Calculated properties

r²SCAN+rVV10 predicts that SnSi3O8 (C2/m) (remark: doubtful: it includes the strain energy of another functional's geometry) has a ΔH_f of -2.65 eV/atom.